Computed values

Crystal; Space group; Functional; ΔE_f [eV/atom]; experiment
LuInO3; P63cm; PBE0; -2.65; -
tetragonal Mg2CoH5; -; r2SCAN; -0.30; formation enthalpy = -215 kJ/mol
Mo2CrIr5; Amm2; r2SCAN; -0.29; -
Cu2HgSnTe3Se; Cm; r2SCAN+rVV10; -0.20; -
BaTaO3; Pm-3m; r2SCANh; -3.13; -
Sn3(PO4)F3; R3; HSE06; -2.07; -
AlGeO3; R-3; r2SCAN; -2.03; -
Ti4AlC2; Cmcm; PBEsol; -0.66; -